## Ba5Sr4Mg (P4/mmm, no. 123), (101) face, 12.9 Å thick layer
HSE06 hybrid DFT results
remark: doubtful: it includes the strain energy of another functional's geometry
surface energy per unit area: 0.4 J/m2

## Ti4TaN4 (I4/m, no. 87), (100) face, 6.6 Å thick layer
r²SCAN+D3(BJ)-ATM+SOC results
remark: doubtful: it includes the strain energy of another functional's geometry
surface energy per unit area: 2.7 J/m2

## ordered In0.25Al0.75As (P3m1, no. 156), (11-20) face, 8.2 Å thick layer
r2SCAN meta-GGA results
surface energy per unit area: 0.7 J/m2

## Nb2CuCS2 (P3m1, no. 156), (11-20) face, 10.0 Å thick layer
HSEsol results
remark: doubtful: it includes the strain energy of another functional's geometry
surface energy per unit area: 1.6 J/m2

## Y3As2Bi (P-3m1), (10-10) surface, 7.2 Å film
r²SCAN+SOC results
remark: doubtful: it includes the strain energy of another functional's geometry
surface energy per unit area: 1.6 J/m2

## LiCaSb (Pnma, no. 62), (001) face, 8.2 Å thick layer
PET-MAD-S 1.6 (machine-learned potential) results
surface energy per unit area: 0.8 J/m2

## La2Cu3Al (P6_3/mmc, no. 194), (10-10) face, 14.4 Å thick layer
DFT (PBEsol) results
surface energy per unit area: 1.1 J/m2

## KAuCl2 (C2/m, no. 12), (010) face, 14.8 Å thick layer
PET-OMat-S (machine-learned potential) results
surface energy per unit area: 0.1 J/m2

## Hg3ZnS4 (Cm), (010) surface, 8.1 Å film
DFT (PBEsol) results
surface energy per unit area: 0.3 J/m2

## Pt2NiZn (I4/mmm, no. 139), (100) face, 3.9 Å thick layer
TM results
remark: doubtful: it includes the strain energy of another functional's geometry
surface energy per unit area: 2.4 J/m2

## Al2BPAs2 (P3m1), (11-20) surface, 9.4 Å film
r2SCAN meta-GGA results
surface energy per unit area: 0.5 J/m2

## BaCuBiAs (P4/nmm), (100) surface, 10.9 Å film
DFT (PBEsol) results
surface energy per unit area: 0.6 J/m2

## CaNi4Sn6 (I-42m, no. 121), (001) face, 14.0 Å thick layer
GAM results
remark: doubtful: it includes the strain energy of another functional's geometry
surface energy per unit area: 0.4 J/m2

## Np2Pd2In (P4/mbm), (100) surface, 3.8 Å film
DFT (PBEsol) results
remark: not the ground state
surface energy per unit area: 1.5 J/m2

## Sr4Mg3Al (P4/mmm), (110) surface, 8.6 Å film
r²SCAN+rVV10 results
remark: doubtful: it includes the strain energy of another functional's geometry
surface energy per unit area: 0.6 J/m2

## ordered GaP0.2Sb0.8 (Imm2, no. 44), (100) face, 4.2 Å thick layer
HSE06 hybrid DFT results
remark: doubtful: it includes the strain energy of another functional's geometry
surface energy per unit area: 0.4 J/m2

## TiMnAl2 (P4/mmm, no. 123), (110) face, 5.9 Å thick layer
SOGGA results
remark: doubtful: it includes the strain energy of another functional's geometry
surface energy per unit area: 2.1 J/m2

## BaSiTe3 (P-1, no. 2), (100) face, 11.3 Å thick layer
HSE06 hybrid DFT results
remark: doubtful: it includes the strain energy of another functional's geometry
surface energy per unit area: 0.1 J/m2

## MnFe3Ni2 (C2/m), (001) surface, 15.6 Å film
DFT (PBEsol) results
remark: doubtful
surface energy per unit area: 3.0 J/m2

## LiFeCl4 (I-4, no. 82), (100) face, 11.1 Å thick layer
DFT-LDA results
surface energy per unit area: 0.2 J/m2

## Mg2LaZn2 (I4/mmm, no. 139), (100) face, 4.3 Å thick layer
HSE12 results
remark: doubtful: it includes the strain energy of another functional's geometry
surface energy per unit area: 1.0 J/m2

## Li2O (P42/mnm), (001) surface, 9.2 Å film
SevenNet-0 (machine-learned potential) results
surface energy per unit area: 1.0 J/m2

## Y3IrNi2Al3 (P-62m, no. 189), (10-10) face, 18.1 Å thick layer
DFT-LDA results
remark: doubtful: it includes the strain energy of another functional's geometry
surface energy per unit area: 1.6 J/m2

## SrCuNiF6 (C2, no. 5), (100) face, 10.8 Å thick layer
DFT (PBEsol) results
surface energy per unit area: 0.5 J/m2

## Zr2NiZn3 (P63/mmc), (10-10) surface, 13.2 Å film
PET-OMat-S (machine-learned potential) results
surface energy per unit area: 1.4 J/m2

## Hf4FeSi (P4/mcc, no. 124), (101) face, 8.2 Å thick layer
HSE12s results
remark: doubtful: it includes the strain energy of another functional's geometry
surface energy per unit area: 2.0 J/m2

## CuBiO3 (P2_1/c, no. 14), (001) face, 16.7 Å thick layer
HSE06 hybrid DFT results
surface energy per unit area: 0.3 J/m2

## RuIrCo3 (Imm2, no. 44), (010) face, 7.1 Å thick layer
HISS results
remark: doubtful: it includes the strain energy of another functional's geometry
surface energy per unit area: 1.3 J/m2

## ordered Mg0.5Cd0.25Zn0.25O (Cm, no. 8), (010) face, 5.0 Å thick layer
DFT-LDA results
remark: doubtful: it includes the strain energy of another functional's geometry
surface energy per unit area: 1.4 J/m2

## ordered CuTe0.5Se1.5 (Cc, no. 9), (010) face, 5.7 Å thick layer
WC results
remark: doubtful: it includes the strain energy of another functional's geometry
surface energy per unit area: 0.3 J/m2

## Ag4Sn (I4/m, no. 87), (110) face, 9.2 Å thick layer
DFT (PBEsol) results
surface energy per unit area: 1.1 J/m2

## ScTlGeBr6 (P312, no. 149), (11-20) face, 10.5 Å thick layer
HISS+SOC results
remark: doubtful: it includes the strain energy of another functional's geometry
surface energy per unit area: 0.1 J/m2